Relaxed structures from a DFT study of interstitial Na at the perfect screw dislocation in ZnTe (F-43m)

They can include metastable forms and reference structures, such as a clean host or a free molecule. Learned potentials proposed many of the starting structures, and made any amorphous part.

The defect in the dipole's cell (NaTe288Zn288, charge -1), relaxed in r2SCAN:
577
Lattice="22.9788 -21.1906 2.1604 22.2197 21.1906 -2.162 0 0 17.2967" pbc="T T T"
Zn 32.451 11.051 -1.021
Te 14.9 10.081 -0.86
Zn 14.914 7.434 -0.753
Te 29.933 10.221 -0.796
Zn 17.4 10.964 -0.682
Te 17.396 13.608 -0.66
Zn 27.395 14.598 -0.662
Te 19.936 6.575 -0.566
Te 27.452 6.659 -0.61
Te 22.418 10.137 -0.596
Zn 24.911 11.044 -0.631
Te 24.902 13.695 -0.57
Zn 19.882 14.517 -0.551
Zn 22.427 7.487 -0.539
Zn 19.96 3.927 -0.388
Te 19.86 17.162 -0.393
Zn 22.335 18.082 -0.363
Te 22.249 20.726 -0.076
Zn 17.645 0.375 0.042
Zn 43.974 0.426 -0.046
Zn 25.056 0.469 -0.014
Te 15.202 -0.555 0.141
Zn 36.548 0.306 0.08
Zn 22.697 -3.107 0.319
Zn 30.089 -2.997 0.332
Te 6.111 3.159 0.339
Zn 38.788 3.884 0.509
Zn 15.226 -3.172 0.552
Zn 8.559 4.107 0.636
Te 36.317 2.962 0.734
Te 32.835 -7.478 0.846
Te 8.599 6.728 0.759
Zn 12.744 -6.667 0.965
Te 12.737 -4.034 0.968
Zn 33.733 7.496 0.995
Te 11.121 10.149 1.021
Zn 11.132 7.501 1.125
Te 33.716 10.151 1.101
Zn 35.36 -6.67 1.2
Te 35.35 -4.042 1.234
Na 32.585 -1.212 1.245
Te 10.223 -7.486 1.254
Te 31.199 6.728 1.344
Zn 13.643 10.97 1.272
Te 13.686 2.946 1.405
Zn 31.195 4.09 1.426
Te 16.167 6.53 1.447
Zn 28.671 11.091 1.388
Zn 7.66 -3.083 1.548
Te 18.659 10.087 1.495
Te 26.177 10.182 1.519
Te 28.669 13.741 1.471
Zn 16.139 14.477 1.498
Zn 37.839 -3.179 1.644
Zn 16.173 3.869 1.628
Te 23.693 6.627 1.632
Zn 18.662 7.436 1.571
Zn 26.187 7.53 1.551
Zn 21.151 10.997 1.562
Te 21.145 13.646 1.606
Zn 23.632 14.557 1.608
Te 5.149 -3.938 1.672
Te 28.729 3.157 1.722
Te 21.241 3.058 1.807
Zn 23.722 3.981 1.796
Te 23.604 17.206 1.772
Te 7.416 -0.413 1.972
Zn 28.774 0.523 2.044
Te 37.883 -0.56 2.132
Zn 40.312 0.389 2.129
Zn 2.479 0.475 2.083
Te 18.898 -0.513 2.227
Te 26.321 -0.42 2.18
Zn 13.809 0.314 2.199
Zn 21.352 0.422 2.159
Zn 9.676 0.699 2.443
Te 21.627 -18.128 2.464
Zn 24.095 -17.199 2.451
Te 23.971 -3.979 2.506
Zn 18.96 -3.153 2.524
Zn 26.453 -3.051 2.548
Zn 4.844 4.046 2.516
Te 24.072 -14.555 2.632
Te 40.106 3.015 2.606
Zn 19.042 -13.744 2.713
Zn 26.553 -13.636 2.692
Te 26.555 -10.991 2.745
Zn 21.526 -10.186 2.72
Te 21.519 -7.538 2.686
Zn 24.007 -6.626 2.668
Te 16.486 -4.065 2.705
Te 31.552 -3.907 2.745
Te 16.554 -14.643 2.844
Te 19.037 -11.093 2.799
Te 29.055 -7.437 2.796
Zn 16.501 -6.703 2.822
Te 9.867 3.258 2.828
Zn 29.05 -10.084 2.877
Zn 14.011 -10.207 3.03
Zn 31.577 -6.575 2.957
Zn 35.08 3.915 2.988
Te 14.003 -7.563 3.092
Te 35 6.576 3.105
Zn 11.495 -3.088 3.161
Te 12.397 6.58 3.343
Zn 32.45 11.049 3.304
Te 36.62 -7.583 3.391
Zn 34.115 -3.206 3.433
Te 11.635 -0.495 3.431
Zn 8.961 -6.579 3.462
Te 34.328 -0.585 3.522
Zn 12.442 3.929 3.457
Zn 29.929 7.584 3.521
Te 14.9 10.076 3.468
Te 29.93 10.225 3.529
Te 8.968 -3.919 3.636
Te 32.494 3.263 3.585
Zn 14.914 7.429 3.572
Zn 17.401 10.957 3.644
Te 27.441 6.674 3.719
Te 22.416 10.137 3.725
Zn 24.909 11.043 3.69
Te 17.398 13.6 3.668
Zn 27.394 14.599 3.661
Te 39.109 -4.078 3.801
Te 19.933 6.576 3.755
Zn 22.423 7.489 3.782
Te 24.902 13.694 3.752
Zn 19.884 14.513 3.776
Zn 41.58 -3.152 3.948
Zn 3.866 -3.071 3.876
Te 17.477 3.001 3.851
Zn 19.956 3.928 3.931
Zn 27.455 4.029 3.867
Te 19.861 17.157 3.935
Te 24.979 3.109 3.984
Zn 22.335 18.079 3.962
Zn 32.284 0.749 4.104
Te 3.73 -0.425 4.207
Zn 6.164 0.543 4.191
Te 22.607 -0.466 4.345
Te 41.539 -0.513 4.267
Te 30.002 -0.408 4.326
Zn 43.984 0.425 4.288
Zn 25.067 0.472 4.304
Te 22.249 20.721 4.258
Zn 17.637 0.375 4.359
Zn 36.614 0.368 4.38
Te 15.196 -0.557 4.462
Te 25.361 -18.08 4.589
Zn 22.702 -3.106 4.643
Zn 20.355 -17.251 4.668
Te 20.225 -4.029 4.697
Te 27.754 -3.925 4.744
Te 6.109 3.158 4.664
Zn 22.804 -13.69 4.807
Te 25.282 -7.483 4.845
Zn 20.252 -6.673 4.845
Zn 38.804 3.883 4.836
Te 20.322 -14.604 4.851
Te 27.818 -14.506 4.856
Te 22.797 -11.043 4.877
Zn 25.287 -10.13 4.899
Zn 27.778 -6.576 4.93
Zn 15.223 -3.173 4.875
Zn 30.275 -3.063 4.855
Zn 15.289 -13.755 5.045
Zn 17.77 -10.224 4.978
Te 17.765 -7.578 4.971
Zn 8.558 4.105 4.96
Zn 30.303 -13.601 5.057
Te 30.312 -10.964 5.065
Te 36.321 2.968 5.067
Te 8.598 6.726 5.083
Te 15.272 -11.103 5.159
Te 32.83 -7.488 5.183
Zn 32.832 -10.136 5.299
Zn 12.742 -6.668 5.289
Te 12.734 -4.036 5.292
Zn 33.733 7.482 5.323
Te 11.121 10.142 5.346
Zn 11.132 7.496 5.449
Te 33.714 10.139 5.422
Zn 35.366 -6.718 5.534
Te 10.221 -7.489 5.578
Te 35.378 -4.098 5.596
Zn 13.643 10.961 5.604
Te 13.687 2.945 5.73
Te 31.195 6.721 5.662
Zn 28.665 11.097 5.712
Zn 31.167 4.095 5.776
Te 16.168 6.526 5.773
Te 18.66 10.083 5.821
Te 26.172 10.189 5.844
Te 28.666 13.745 5.795
Zn 16.139 14.475 5.823
Zn 7.66 -3.083 5.872
Zn 18.663 7.433 5.898
Zn 26.174 7.54 5.882
Zn 21.152 10.994 5.887
Te 21.148 13.642 5.931
Zn 23.635 14.554 5.933
Te 5.15 -3.938 5.994
Zn 37.858 -3.173 5.962
Te 28.707 3.157 6.05
Zn 16.175 3.866 5.954
Te 23.684 6.629 5.955
Te 21.229 3.058 6.127
Zn 23.706 3.984 6.122
Te 23.608 17.203 6.095
Te 7.419 -0.412 6.294
Zn 2.479 0.473 6.411
Te 37.84 -0.574 6.468
Te 18.885 -0.516 6.542
Te 26.306 -0.425 6.502
Zn 13.81 0.314 6.525
Zn 21.335 0.421 6.466
Zn 40.27 0.365 6.459
Zn 28.749 0.536 6.45
Te 21.629 -18.13 6.796
Zn 24.095 -17.2 6.778
Te 23.975 -3.98 6.827
Zn 18.955 -3.156 6.844
Zn 9.68 0.698 6.765
Zn 4.842 4.044 6.841
Zn 26.462 -3.065 6.865
Te 40.089 2.999 6.94
Te 24.071 -14.556 6.958
Zn 19.042 -13.746 7.038
Zn 26.552 -13.637 7.017
Zn 21.524 -10.187 7.044
Te 21.518 -7.54 7.009
Zn 24.007 -6.627 6.992
Te 16.482 -4.069 7.027
Te 19.035 -11.096 7.123
Te 26.553 -10.993 7.07
Te 29.051 -7.442 7.122
Zn 16.498 -6.707 7.144
Te 31.579 -3.912 7.104
Te 16.552 -14.648 7.171
Zn 29.048 -10.086 7.202
Te 9.868 3.258 7.151
Zn 31.567 -6.564 7.294
Zn 14.008 -10.214 7.354
Te 13.999 -7.569 7.415
Zn 35.033 3.903 7.361
Te 34.992 6.567 7.434
Zn 11.494 -3.088 7.486
Te 34.269 -0.516 7.554
Zn 32.448 11.044 7.627
Te 36.621 -7.594 7.73
Zn 34.105 -3.104 7.696
Te 12.397 6.58 7.669
Zn 8.96 -6.578 7.786
Te 11.637 -0.496 7.756
Zn 12.443 3.929 7.782
Zn 29.921 7.582 7.847
Te 14.904 10.069 7.794
Te 29.927 10.224 7.847
Te 32.458 3.25 7.912
Zn 14.916 7.424 7.899
Te 8.967 -3.919 7.961
Te 27.432 6.676 8.04
Zn 17.403 10.957 7.97
Zn 24.908 11.044 8.019
Te 17.401 13.599 7.993
Zn 27.392 14.601 7.986
Te 39.107 -4.083 8.127
Te 19.934 6.573 8.083
Zn 22.423 7.487 8.113
Te 22.416 10.136 8.053
Te 24.901 13.695 8.079
Zn 19.886 14.511 8.099
Zn 3.869 -3.072 8.199
Te 17.479 3 8.179
Zn 27.438 4.033 8.211
Zn 41.575 -3.155 8.275
Te 24.962 3.108 8.302
Zn 19.958 3.926 8.262
Te 19.868 17.154 8.256
Zn 22.34 18.077 8.285
Zn 32.253 0.703 8.388
Te 3.738 -0.426 8.53
Zn 6.17 0.543 8.514
Te 41.515 -0.519 8.596
Zn 43.962 0.419 8.613
Zn 25.014 0.471 8.61
Te 22.257 20.72 8.571
Te 22.568 -0.475 8.653
Te 29.972 -0.428 8.655
Zn 17.641 0.373 8.685
Te 15.198 -0.558 8.787
Zn 36.403 0.331 8.772
Te 25.36 -18.083 8.916
Zn 20.338 -17.262 8.997
Te 20.216 -4.035 9.017
Zn 22.692 -3.114 8.96
Te 6.112 3.158 8.988
Zn 22.796 -13.697 9.133
Te 27.738 -3.936 9.072
Te 20.313 -14.613 9.176
Te 27.817 -14.509 9.18
Te 22.791 -11.05 9.202
Zn 25.28 -10.137 9.224
Te 25.275 -7.491 9.17
Zn 20.245 -6.679 9.168
Zn 15.221 -3.174 9.198
Zn 30.256 -3.082 9.191
Zn 38.759 3.863 9.168
Zn 17.765 -10.231 9.303
Te 17.759 -7.584 9.295
Zn 27.771 -6.584 9.256
Zn 8.56 4.106 9.284
Zn 15.281 -13.764 9.376
Zn 30.303 -13.603 9.381
Te 30.312 -10.968 9.388
Te 36.276 2.962 9.429
Te 8.599 6.727 9.408
Te 15.267 -11.11 9.484
Te 32.829 -7.495 9.504
Zn 32.833 -10.138 9.622
Zn 12.741 -6.671 9.613
Te 12.733 -4.038 9.615
Zn 33.721 7.482 9.657
Te 11.121 10.147 9.672
Te 33.712 10.14 9.746
Zn 35.348 -6.67 9.845
Zn 11.133 7.5 9.774
Te 10.22 -7.492 9.9
Te 35.348 -4.048 9.88
Zn 13.642 10.972 9.919
Te 31.184 6.728 9.979
Zn 28.666 11.097 10.035
Te 13.688 2.946 10.056
Zn 31.172 4.101 10.14
Te 16.169 6.527 10.101
Te 18.66 10.084 10.148
Te 28.667 13.745 10.117
Zn 16.138 14.486 10.143
Zn 7.66 -3.082 10.197
Zn 18.664 7.434 10.225
Zn 26.179 7.535 10.215
Te 26.174 10.186 10.17
Zn 21.152 10.995 10.215
Te 5.149 -3.936 10.32
Zn 37.833 -3.163 10.274
Zn 16.177 3.866 10.281
Te 23.689 6.625 10.284
Te 21.146 13.644 10.259
Zn 23.633 14.556 10.26
Te 28.693 3.151 10.363
Te 23.606 17.205 10.422
Te 21.237 3.055 10.458
Zn 23.718 3.977 10.46
Te 7.421 -0.411 10.62
Zn 2.485 0.473 10.731
Zn 28.658 0.518 10.719
Te 37.77 -0.58 10.792
Te 26.224 -0.437 10.797
Zn 13.814 0.314 10.85
Zn 21.341 0.419 10.799
Zn 40.204 0.355 10.774
Te 18.889 -0.516 10.871
Te 21.619 -18.136 11.123
Zn 24.087 -17.206 11.103
Te 23.952 -3.993 11.147
Zn 9.682 0.699 11.091
Zn 18.953 -3.157 11.166
Zn 26.435 -3.069 11.182
Zn 4.844 4.045 11.164
Te 24.066 -14.562 11.282
Zn 26.548 -13.643 11.341
Te 21.506 -7.549 11.333
Zn 23.993 -6.637 11.313
Te 40.067 2.992 11.265
Zn 19.028 -13.758 11.363
Te 19.026 -11.105 11.448
Te 26.549 -11 11.394
Zn 21.515 -10.197 11.367
Te 29.046 -7.453 11.446
Te 16.48 -4.07 11.351
Te 31.578 -3.93 11.415
Te 16.538 -14.662 11.499
Zn 29.044 -10.093 11.524
Zn 16.496 -6.708 11.468
Te 9.87 3.259 11.476
Zn 31.562 -6.569 11.61
Zn 14.005 -10.215 11.679
Te 13.999 -7.57 11.739
Zn 34.912 3.9 11.719
Zn 11.496 -3.088 11.809
Te 34.981 6.57 11.765
Te 34.091 -0.439 11.875
Te 36.621 -7.583 12.03
Zn 34.101 -3.01 11.979
Te 12.398 6.582 11.993
Zn 32.45 11.05 11.951
Zn 8.961 -6.578 12.109
Te 11.64 -0.496 12.08
Zn 12.444 3.931 12.106
Te 14.899 10.082 12.117
Te 32.416 3.133 12.195
Zn 14.915 7.434 12.223
Zn 29.925 7.593 12.167
Te 29.928 10.233 12.17
Te 8.969 -3.918 12.284
Zn 17.4 10.964 12.294
Zn 24.911 11.044 12.345
Te 17.396 13.607 12.316
Zn 27.395 14.598 12.312
Te 39.111 -4.072 12.437
Te 19.937 6.573 12.409
Te 27.443 6.666 12.367
Zn 22.427 7.486 12.439
Te 22.419 10.135 12.378
Te 24.903 13.695 12.404
Zn 19.882 14.516 12.424
Zn 3.868 -3.072 12.526
Te 17.482 2.999 12.505
Zn 27.476 4.014 12.549
Zn 41.579 -3.154 12.591
Te 24.985 3.105 12.638
Zn 19.961 3.925 12.588
Te 19.859 17.161 12.583
Zn 22.333 18.081 12.61
Te 29.857 -0.495 12.835
Zn 6.169 0.544 12.84
Te 41.531 -0.514 12.882
Te 3.736 -0.425 12.855
Zn 43.975 0.423 12.921
Te 22.248 20.724 12.894
Te 22.578 -0.472 12.991
Zn 17.646 0.373 13.014
Zn 25.033 0.466 12.953
Te 15.202 -0.556 13.113
Zn 36.249 0.269 13.114
Te 25.362 -18.083 13.238
Zn 20.318 -17.272 13.321
Te 20.209 -4.036 13.341
Zn 22.682 -3.112 13.28
Te 6.112 3.159 13.312
Te 27.695 -3.976 13.386
Zn 30.184 -3.066 13.434
Zn 32.224 0.587 13.383
Te 20.305 -14.621 13.499
Te 27.819 -14.508 13.504
Zn 22.788 -13.706 13.456
Te 22.782 -11.06 13.525
Zn 25.271 -10.152 13.547
Te 25.256 -7.51 13.491
Zn 20.243 -6.68 13.492
Zn 15.225 -3.172 13.523
Zn 38.735 3.859 13.489
Zn 17.761 -10.232 13.627
Te 17.757 -7.585 13.619
Zn 27.748 -6.61 13.574
Zn 8.56 4.108 13.608
Zn 15.266 -13.767 13.701
Zn 30.304 -13.601 13.705
Te 30.314 -10.965 13.712
Te 36.253 2.956 13.742
Te 8.6 6.729 13.732
Te 15.264 -11.111 13.808
Te 32.831 -7.483 13.829
Zn 32.833 -10.128 13.948
Zn 12.743 -6.667 13.936
Te 12.736 -4.035 13.939
Zn 33.725 7.503 13.972
Te 11.123 10.15 13.995
Te 35.383 -4.056 14.136
Zn 11.133 7.503 14.098
Te 33.718 10.158 14.071
Te 10.222 -7.487 14.224
Zn 35.359 -6.678 14.152
Zn 13.64 10.985 14.245
Te 31.195 6.748 14.294
Te 13.688 2.947 14.379
Zn 31.273 4.114 14.386
Te 16.169 6.53 14.421
Zn 28.672 11.092 14.364
Te 28.67 13.742 14.444
Zn 7.661 -3.083 14.521
Zn 18.664 7.436 14.546
Zn 26.188 7.533 14.533
Te 18.66 10.086 14.469
Te 26.177 10.184 14.495
Zn 21.152 10.997 14.537
Zn 16.134 14.493 14.467
Te 5.151 -3.938 14.645
Zn 37.853 -3.149 14.593
Zn 16.177 3.868 14.603
Te 23.695 6.625 14.609
Te 21.146 13.646 14.58
Zn 23.633 14.557 14.583
Te 28.774 3.135 14.683
Te 23.605 17.207 14.745
Te 21.241 3.056 14.784
Zn 23.722 3.976 14.779
Te 7.42 -0.412 14.945
Te 37.851 -0.544 15.046
Zn 28.725 0.481 14.952
Te 26.265 -0.43 15.146
Zn 21.35 0.42 15.132
Zn 40.278 0.385 15.063
Zn 2.479 0.474 15.055
Te 18.896 -0.514 15.2
Zn 13.815 0.315 15.174
Te 21.623 -18.133 15.439
Zn 24.09 -17.203 15.424
Zn 9.681 0.699 15.415
Te 23.938 -3.994 15.469
Zn 18.959 -3.154 15.495
Zn 26.409 -3.061 15.478
Zn 4.844 4.046 15.488
Te 24.069 -14.559 15.605
Zn 23.993 -6.638 15.637
Te 40.088 3.011 15.574
Zn 19.025 -13.758 15.685
Zn 26.551 -13.639 15.664
Te 26.553 -10.996 15.717
Zn 21.514 -10.197 15.691
Te 21.506 -7.549 15.658
Te 16.485 -4.065 15.677
Te 31.587 -3.887 15.703
Zn 32.168 0.821 15.71
Te 16.537 -14.661 15.82
Te 19.026 -11.105 15.771
Zn 29.05 -10.088 15.848
Te 29.054 -7.444 15.763
Zn 16.501 -6.703 15.793
Te 9.869 3.259 15.8
Zn 31.564 -6.537 15.928
Zn 14.011 -10.205 16.002
Zn 35.026 3.949 15.99
Te 14.003 -7.561 16.063
Zn 11.498 -3.087 16.134
Te 35.007 6.61 16.082
Zn 34.182 -3.103 16.241
Te 34.369 -0.534 16.32
Te 12.397 6.583 16.316
Te 36.614 -7.566 16.36
Zn 8.962 -6.578 16.434
Te 11.64 -0.495 16.403
Zn 12.443 3.931 16.429
Zn 29.939 7.575 16.489
Te 8.97 -3.918 16.609
Te 32.497 3.311 16.56
Te 39.098 -4.061 16.77
Zn 3.867 -3.072 16.849
Te 17.481 3.001 16.827
Zn 27.488 4.005 16.815
Zn 41.571 -3.145 16.92
Te 24.996 3.107 16.958
Te 41.524 -0.504 17.215
Te 3.733 -0.425 17.178
Te 30.017 -0.348 17.209
Zn 6.166 0.544 17.163
Te 22.599 -0.468 17.324
Te 25.362 -18.081 17.561
Zn 20.336 -17.256 17.637
Te 20.221 -4.029 17.671
Te 27.668 -3.958 17.696
Te 20.314 -14.608 17.821
Te 27.82 -14.506 17.828
Zn 22.797 -13.696 17.778
Te 22.79 -11.049 17.848
Te 25.269 -7.495 17.815
Zn 20.251 -6.673 17.819
Zn 25.279 -10.141 17.869
Te 17.765 -7.575 17.944
Zn 27.768 -6.605 17.893
Zn 15.289 -13.74 18.019
Zn 30.305 -13.598 18.029
Te 30.315 -10.961 18.037
Zn 17.773 -10.219 17.951
Te 15.276 -11.09 18.132
Zn 32.834 -10.127 18.269
